{"compound": "Sr2LaInSe4", "space_group": "P2/m", "method": "r²SCAN+rVV10 shifted to the HSE06 gap", "refractive index extrapolated to infinite wavelength": 2.58, "optical dielectric constant": 6.66, "refractive index at a wavelength of 589 nm": 3.00, "long-wavelength birefringence": 0.137, "Δn at 589 nm": 0.502, "direct absorption onset at α = 1 μm⁻¹ [eV]": 2.00}
{"compound": "Li3Ni2OsO6", "space_group": "#12", "method": "r²SCAN+U", "Ni 3d electron count per atom (filled states)": 8.2, "normalized first moment of the occupied Ni 3d projected density of states about the VBM [eV]": -3.12, "Os 5d electron count per atom (filled states)": 5.3, "normalized first moment of the occupied Os 5d projected density of states about the VBM [eV]": -4.29, "O 2p electron count per atom (filled states)": 5.1, "normalized first moment of the occupied O 2p projected density of states about the VBM [eV]": -3.67}